Calculated properties

We ran r2SCANh on La17Bi6InO36 (lanthanum bismuth indium oxide) in P1 and found that its computed band-gap energy (incl. SOC) is 3.52 eV and its density is 6.67 g cm⁻³.

We ran B3LYP on TlAu31S16 in R-3m and found that its computed band-gap energy (incl. SOC) is 2.65 eV, its density is 8.77 g cm⁻³ and its energy relative to the most stable decomposition products is 15 meV/atom.

When Pb16Tm7ScSb8O48 in C2 is calculated with r2SCANh (remark: 4f levels left out), the computed band-gap energy (incl. SOC) is 3.73 eV.

When Bi24ScGa7O48 (bismuth scandium gallium oxide) in Cm is calculated with r2SCANh, the computed band-gap energy (incl. SOC) is 3.13 eV, the density is 8.33 g cm⁻³ and the energy relative to the most stable decomposition products is 75 meV/atom.

We ran r2SCANh on La17Bi6GaO36 (lanthanum bismuth gallium oxide) in P1 and found that its computed band-gap energy (incl. SOC) is 3.51 eV, its density is 6.61 g cm⁻³ and its energy relative to the most stable decomposition products is 89 meV/atom.

When La8BiSc7O24 (lanthanum bismuth scandium oxide) in P-1 is calculated with hybrid DFT (HSE06), the computed band-gap energy (incl. SOC) is 3.70 eV, the density is 6.14 g cm⁻³ and the energy relative to the most stable decomposition products is 40 meV/atom.

We ran r2SCANh on ordered GaSb0.0625As0.6875P0.25 in I-42m and found that its computed band-gap energy (incl. SOC) is 1.53 eV, its density is 5.09 g cm⁻³ and its energy relative to the most stable decomposition products is 16 meV/atom.

We ran r2SCANh on LiCu15Cd8Si8Se24S8 in P1 and found that its computed band-gap energy (incl. SOC) is 1.62 eV, its density is 5.10 g cm⁻³ and its energy relative to the most stable decomposition products is 5 meV/atom.

We ran HSEsol on La24In7SbO48 in Cm and found that its computed band-gap energy (incl. SOC) is 3.19 eV, its density is 6.50 g cm⁻³ and its energy relative to the most stable decomposition products is 38 meV/atom.

We ran r2SCANh on ordered Hf0.25Zr0.75Mo2O8 in C2 and found that its computed band-gap energy (incl. SOC) is 4.19 eV, its density is 5.05 g cm⁻³ and its energy relative to the most stable decomposition products is 1 meV/atom.

When Zn16TiGe8Si7N32 in P1 is calculated with r2SCANh, the computed band-gap energy (incl. SOC) is 4.04 eV, the density is 5.55 g cm⁻³ and the energy relative to the most stable decomposition products is 9 meV/atom.

When ordered AgGaTe0.125Se0.875S in P1 is calculated with r2SCANh, the computed band-gap energy (incl. SOC) is 1.76 eV, the density is 5.24 g cm⁻³ and the energy relative to the most stable decomposition products is 9 meV/atom.